Sn substituting for In (site 6 of 6) in In6Te2Se3S (P3m1) (1 in 18) was studied in rev-vdW-DF2, where its substitutional energy equals 0.82 eV.